Calculated properties

When VFe2Co (space group P4/mmm) is calculated with r²SCAN + SOC, the iron orbital moment m_orb for S ∥ c is 0.055 μ_B and the local orbital moment on Fe for spin quantisation along the a axis is 0.054 μ_B.
When Ir-193 Mossbauer data on Y2NiIrIn4 (space group #38) is calculated with r2SCAN meta-GGA, the nuclear quadrupole splitting of Ir is 1.13 mm/s, the V_zz at the Ir nucleus is 6.70 ×10²¹ V/m² and the iridium electric field gradient (EFG) asymmetry parameter is 0.79.
We ran r²SCAN+rVV10 with HSE06 band edges on thallium bromide (100) [Pm-3m] on top of Cu2CdSiTe4(001) [I-42m] (remark: this method missed its lab check) and found that its CBO (TlBr − Cu2CdSiTe4) is 0.32 eV.
We ran r2SCAN meta-GGA on ε-Zn(OH)2 and found that its RMS atomic displacement (H, a axis, 298 K) is 0.152 Å, its H rms displacement from equilibrium along b, ⟨u_b²⟩^(1/2), at 298 K is 0.151 Å and its u_rms,∥c(H, 298 K) is 0.172 Å.
When Fe3Co4Rh (space group #123) is calculated with r²SCAN + SOC, the rhodium orbital moment m_orb for S ∥ c is 0.078 μ_B and the local orbital moment on Rh for spin quantisation along the a axis is 0.088 μ_B.
When Au-197 Mossbauer data on CaYAuSe3 (space group #11) is calculated with r2SCAN meta-GGA, the nuclear quadrupole splitting of Au is 2.34 mm/s, the V_zz at the Au nucleus is 21.9 ×10²¹ V/m² and the gold electric field gradient (EFG) asymmetry parameter is 0.19.
We ran r²SCAN + SOC on Sr5Bi2Te2S6 (space group P-3m1) (remark: The undoped crystal's own electrons and holes change the coefficient by 10 μV/K or more up to 10¹⁸ per cm³ at 600 K and up to 10¹⁹ at 900 K, and the second set's often at heavier doping and lower temperature too. Those values, of which some even have their sign reversed, hang on the gap, and on giving electrons and holes the same relaxation time. r2SCAN usually makes a gap too narrow. HSE06 gives these bands a gap of 0.61 eV) and found that its c-axis electrical conductivity per relaxation time σ/τ of the undoped material at 300 K is 1.8e-07 ×10¹⁸ per Ω m s and its c-axis electrical conductivity per relaxation time σ/τ of the undoped material at 600 K is 1.3e-05 ×10¹⁸ per Ω m s.
We ran r2SCAN meta-GGA on Hf2Ir6B (space group #225) and found that its V_zz at the Ir nucleus is -3.81 ×10²¹ V/m², its iridium electric field gradient (EFG) asymmetry parameter is 0.00, its Ir NQCC (absolute value) is 75.2 MHz and its highest NQR transition frequency for Ir is 37.6 MHz.
When Hf substituting for Lu (HfLu) in Lu2ZrO5 (space group #63) (Δμ at the growth limit of lowest defect ΔH_f) is calculated with r²SCAN with HSE06 band edges, the formation energy (E_F = E_g/2) is -1.28 eV.
We ran r2SCAN meta-GGA on Cl on O's site next to Sr on Zr's site in monoclinic ZrO2 (space group P21/c) (remark: Cl_O–Sr_Zr(+2) is lower with its parts further apart) and found that its metastable (2+/3+) defect level above the top of the valence band is 0.32 eV.
When Nb2MoFe (space group #123) is calculated with r²SCAN + SOC, the molybdenum orbital moment m_orb for S ∥ c is 0.007 μ_B, the local orbital moment on Nb for spin quantisation along the a axis is -0.016 μ_B and the local orbital moment on Mo for spin quantisation along the a axis is 0.005 μ_B.
When Rb2Fe2Cl7 (space group C2/m) is calculated with r²SCAN+U+rVV10 shifted to the HSE06 gap, the zero-frequency electronic refractive index is 1.99, the high-frequency dielectric constant is 4.14, the refractive index n (λ = 589 nm) is 1.30, the long-wavelength Δn is 0.922, the 589 nm birefringence is 1.337 and the absorption threshold for vertical transitions at α = 1 μm⁻¹ is 1.25 eV.
We ran r²SCAN+rVV10 shifted to the HSE06 gap on AgPuBr6 (space group C2/m) and found that its absorption coefficient at 589 nm from direct transitions is 13 per μm.
We ran r2SCAN meta-GGA on a neutral vacancy on the Gd sublattice (VGd) in GdMg2 (space group #227) (Gd-rich) (remark: ends as Mg on Gd's site beside a vacancy of Mg) and found that its change in net magnetisation is 9.3 μ_B.
When rhenium/InGaAs2(001) is calculated with r²SCAN with HSE06 band edges (remark: this method failed a lab check: a barrier's change between two contacts on one III–V crystal; this method failed a lab check: a barrier's change between two nitrides or other such compounds on Si or Ge), the n-type barrier height is 0.13 eV and the p-type barrier height is 0.39 eV.
We ran r²SCAN+rVV10 with HSE06 band edges on boron arsenide (110) [F-43m] on top of PZT 50/50 (100) [I4mm] [perovskite (110)] (remark: this method missed its lab check) and found that its CBO (BAs − Pb2ZrTiO6) is 0.60 eV.
We ran r²SCAN + SOC on Ta2Co2Zn (space group #127) and found that its magneto-crystalline anisotropy energy density K_MCA is 0.016 MJ/m³ and its magnetocrystalline energy is 0.0035 meV per magnetic atom.
When Ba3Ta4O12 (space group Im-3m) is calculated with r2SCAN meta-GGA, the real part of the dielectric constant at a wavelength of 633 nm is 0.51 and the dielectric loss factor ε″ at 633 nm wavelength is 0.22.
We ran r2SCAN meta-GGA on Ba3Ir2Zn7 (space group #139) and found that its V_zz at the Ir nucleus is 14.6 ×10²¹ V/m², its iridium electric field gradient (EFG) asymmetry parameter is 0.00, its Ir NQCC (absolute value) is 288 MHz and its highest NQR transition frequency for Ir is 144 MHz.
We ran r²SCAN with HSE06 band edges on N on O's site in SrCa2O3 (space group P-3m1) (site 1b at 0 0 0.5) and found that its number of unpaired electrons in the 0 charge state is 1 and its number of unpaired electrons in the -1 charge state is 0.00.
We ran r²SCAN + SOC on electrons in the conduction band of Ba4ZrTi3O12 (space group #166) and found that its peak relaxation-time-normalized power factor at 300 K is 5.3 ×10¹⁰ W/(m K² s) and its peak relaxation-time-normalized power factor at 600 K is 17 ×10¹⁰ W/(m K² s).
We ran r²SCAN + SOC on holes in LuTe3 (space group Cmcm) (remark: The undoped crystal's own electrons and holes change the coefficient by 10 μV/K or more up to 10²⁰ per cm³ at 300 K, up to 10²¹ at 600 K and up to 10²¹ at 900 K, and the second set's often at heavier doping and lower temperature too. Those values, of which some even have their sign reversed, hang on the overlap, and on giving electrons and holes the same relaxation time. r2SCAN can close a real gap) and found that its Seebeck coefficient (1e+20 cm⁻³ doping, 300 K) is -4 μV/K and its Seebeck coefficient (1e+21 cm⁻³ doping, 300 K) is -4 μV/K.
We ran r²SCAN+rVV10 on SrSn3S4 (space group Pm) and found that its one-dimensional rms displacement of Sr atoms at 298 K is 0.103 Å, its one-dimensional rms displacement of Sn atoms at 298 K is 0.127 Å and its one-dimensional rms displacement of S atoms at 298 K is 0.108 Å.
We ran r2SCAN meta-GGA on Y2CoAu (space group #123) and found that its V_zz at the Co nucleus is 1.38 ×10²¹ V/m², its Co NQCC (absolute value) is 14.0 MHz and its highest NQR transition frequency for Co is 3.01 MHz.
When GaS (space group #187) is calculated with r²SCAN + SOC, the undoped electrical conductivity over relaxation time at 900 K is 8.4e-05 ×10¹⁸ per Ω m s.
We ran r²SCAN with HSE06 band edges on vanadium substituting for Y in SrY2O4 (space group #227) and found that its ZPL energy for electron capture by the +2 charge state is 3.05 eV, its reorganisation energy λ for electron capture by a centre of charge +2 is 0.95 eV, its average vibrational quantum for electron capture by a centre of charge +2 is 70 meV, its PL band maximum ħω_max for radiative capture of a CBM electron in charge state +2 is 2.10 eV and its FWHM at 300 K of the luminescence from electron capture by a centre of charge +2 is 0.65 eV.
Measurements on ZnSb (Pbca) find a formation enthalpy of -3.6 kcal/mol (298 K). When CdSb-type ZnSb is calculated with DFT (PBEsol), the enthalpy of formation is 0.00 eV per atom.
We ran r2SCAN meta-GGA on RbAu(IO3)4 (space group #5) and found that its RMS atomic displacement (I, a axis, 298 K) is 0.103 Å, its I rms displacement from equilibrium along b, ⟨u_b²⟩^(1/2), at 298 K is 0.120 Å, its u_rms,∥c(I, 298 K) is 0.106 Å, its RMS atomic displacement (O, a axis, 298 K) is 0.137 Å, its O rms displacement from equilibrium along b, ⟨u_b²⟩^(1/2), at 298 K is 0.144 Å and its u_rms,∥c(O, 298 K) is 0.141 Å.
When Au-197 Mossbauer data on Au2InSn3 (space group #72) is calculated with r2SCAN meta-GGA, the nuclear quadrupole splitting of Au is -0.36 mm/s, the V_zz at the Au nucleus is -3.35 ×10²¹ V/m² and the gold electric field gradient (EFG) asymmetry parameter is 0.06.
We ran r2SCAN meta-GGA on Sr5In3 (space group I4/mcm) and found that its R(450 nm) is 49 %, its R(550 nm) is 64 %, its R(633 nm) is 58 % and its R(650 nm) is 56 %.
When TiNiRuGa (space group #216) is calculated with r2SCAN meta-GGA, the Ranganathan–Ostoja-Starzewski anisotropy index is 1.1.
We ran r²SCAN + SOC on MgMnRh2 (space group #123) and found that its magneto-crystalline anisotropy energy density K_MCA is -0.37 MJ/m³ and its magnetocrystalline energy is -0.13 meV per magnetic atom.